- Cr2TiTa2C5 in R3m, vanadium at the titanium position, 1 of 4 replaced: PBEsol (remark: not the ground state; doubtful: two programs disagree under PBEsol) net spin magnetic moment per cell 7.468 μB
- chalcopyrite copper aluminum disulfide, molybdenum at the copper position (Mo_Cu), 1 of 8 replaced: r2SCAN net spin magnetic moment per cell 5 μB, largest on-site spin moment 3.043 μB
- monoclinic lanthanum niobate, ruthenium at the niobium position (Ru_Nb), doped with 25% ruthenium: r2SCAN net spin magnetic moment per cell 1 μB, largest on-site spin moment 0.541 μB
- In2Si2O7 (indium disilicate) in Fd-3m, molybdenum at the silicon position (Mo_Si), 1 of 8 replaced: r2SCAN net spin magnetic moment per cell 2 μB, largest on-site spin moment 1.197 μB